First-principles data

1. amorphous InGaZnO4 (cooled at 3 K/ps), Zn atom (bonded to 4 O at 1.92 to 2.04 Å), defect-free, quenched sample 6: r²SCAN with semicore states (remark: such values missed their lab check; a learned potential made the glass) C_Q (e²qQ/h) of ⁶⁷Zn 16.7 MHz
2. amorphous oxide with a metal composition of In:Ga:Zn = 1:1:2, Zn atom (bonded to 4 O; 3.70 Å from the defect) at an O vacancy (charge +2; the missing O was bonded to 1 In and 2 Ga; nearest metals Ga at 1.8 Å, In at 2.4 Å, Ga at 2.7 Å, Ga at 3.2 Å and In at 3.6 Å): HSE06 on r²SCAN geometries (remark: such values missed their lab check; a learned potential made the glass) C_Q (e²qQ/h) of ⁶⁷Zn -11.4 MHz
3. a-GaZnO (Ga:Zn = 1:1), Zn atom (bonded to 5 O; 2.66 Å from the defect) at an O vacancy holding two H (charge 0; as two H on metals; the missing O was bonded to 2 Ga and 1 Zn; nearest metals Ga at 1.8 Å, Ga at 1.9 Å, Zn at 2.4 Å, Zn at 2.6 Å and Ga at 3.4 Å): DFT-r2SCAN (remark: such values missed their lab check; a learned potential made the glass; includes a lasting rearrangement of the glass) C_Q (e²qQ/h) of ⁶⁷Zn 23.1 MHz, electric-field-gradient (EFG) asymmetry η 0.55
4. a-InZnO (In:Zn = 1:5), Zn atom (bonded to 4 O; 2.57 Å from the defect) at interstitial H (charge +1; as a hydroxyl; nearest metals Zn at 2.3 Å, Zn at 2.3 Å, Zn at 2.6 Å, Zn at 2.6 Å and Zn at 2.7 Å): DFT-r2SCAN (remark: such values missed their lab check; a learned potential made the glass; the sign means little, as η is near 1) C_Q (e²qQ/h) of ⁶⁷Zn 22.6 MHz, electric-field-gradient (EFG) asymmetry η 1
5. a-GaZnO (Ga:Zn = 1:2), Zn atom (bonded to 5 O; 3.84 Å from the defect) at an O vacancy (charge 0; the missing O was bonded to 1 Ga and 3 Zn; nearest metals Zn at 1.4 Å, Ga at 1.7 Å, Zn at 1.9 Å, Zn at 2.4 Å and Zn at 3.4 Å): DFT-r2SCAN (remark: such values missed their lab check; a learned potential made the glass) C_Q (e²qQ/h) of ⁶⁷Zn -23.5 MHz, electric-field-gradient (EFG) asymmetry η 0.44
6. amorphous oxide with a metal composition of In:Ga:Zn = 2:1:2, Zn atom (bonded to 4 O; to 5 O without the defect; 2.20 Å from the defect) at an O vacancy with one H 2.9 Å away (charge -1; as H on metal; the missing O was bonded to 2 Ga and 1 Zn; the metals nearest to the vacant site are In at 2.1 Å, In at 2.1 Å, Zn at 2.2 Å, Zn at 3.3 Å and Ga at 3.4 Å): DFT-r2SCAN (remark: such values missed their lab check; a learned potential made the glass; it may ionize in a larger cell; metals trap two of the electrons, and in HSE06 such forms are almost never as stable as charge +1; includes a lasting rearrangement of the glass) C_Q (e²qQ/h) of ⁶⁷Zn -28.3 MHz, electric-field-gradient (EFG) asymmetry η 0.55
7. a-GaZnO (Ga:Zn = 1:5), Zn atom (bonded to 4 O at 1.94 to 2.07 Å) (the lower in coupling of 2 such), melt-quench model no. 4, without defects: r²SCAN with semicore states (remark: such values missed their lab check; a learned potential made the glass) C_Q (e²qQ/h) of ⁶⁷Zn 13.0 MHz
8. amorphous In-Ga-Zn oxide (In:Ga:Zn = 2:3:1), Zn atom (bonded to 5 O at 1.99 to 2.12 Å), defect-free, quenched sample 3: LAK on r²SCAN geometries (remark: such values missed their lab check; a learned potential made the glass) C_Q (e²qQ/h) of ⁶⁷Zn 21.3 MHz
9. a-GaZnO (Ga:Zn = 2:1), Zn atom (bonded to 4 O; 3.36 Å from the defect) at interstitial H (charge -1; as a hydroxyl; nearest metals Zn at 2.3 Å, Ga at 2.5 Å, Ga at 3.1 Å, Zn at 3.4 Å and Ga at 3.4 Å): DFT-r2SCAN (remark: such values missed their lab check; a learned potential made the glass; metals trap two of the electrons) C_Q (e²qQ/h) of ⁶⁷Zn -23.7 MHz, electric-field-gradient (EFG) asymmetry η 0.71
10. a-InZnO (In:Zn = 1:2), Zn atom (with a share of the trapped electrons; neighbours O at 1.90, 1.93, 1.96 and 2.20 Å; nearest metal Zn at 2.92 Å; 2.23 Å from the defect) at an O vacancy (charge 0; the missing O was bonded to 2 In and 2 Zn; nearest metals Zn at 2.1 Å, Zn at 2.2 Å, In at 2.3 Å, In at 2.6 Å and Zn at 3.3 Å): LAK on r²SCAN geometries (remark: such values missed their lab check; a learned potential made the glass) C_Q (e²qQ/h) of ⁶⁷Zn 33.1 MHz, electric-field-gradient (EFG) asymmetry η 0.25
11. a-InZnO (In:Zn = 2:1), Zn atom (bonded to 4 O at 1.92 to 2.02 Å), melt-quench model no. 5, without defects: LAK on r²SCAN geometries (remark: such values missed their lab check; a learned potential made the glass) C_Q (e²qQ/h) of ⁶⁷Zn 16.8 MHz
12. amorphous In-Ga-Zn oxide (In:Ga:Zn = 1:3:6), Zn atom (bonded to 4 O; 2.47 Å from the defect) at interstitial H (charge +1; as a hydroxyl; nearest metals Zn at 2.5 Å, Zn at 2.5 Å, Zn at 2.6 Å, Ga at 3.1 Å and In at 3.6 Å): LAK on r²SCAN geometries (remark: such values missed their lab check; a learned potential made the glass; includes a lasting rearrangement of the glass; the sign means little, as η is near 1) C_Q (e²qQ/h) of ⁶⁷Zn -25.5 MHz